Substitutional Be on the Ga site (Be(Ga)) in beta-Ga2O3 (Q = +1, S = 1, Ga site, CN 4, avg. d(Ga–O) = 1.84 Å, ~C1) was studied in PBEsol on HSE06 geometries (remark: a lower, rearranged state exists), where its total beryllium spin population equals -0.01 electrons, its total gallium spin population equals -0.03 electrons and its total oxygen spin population equals 2.04 electrons.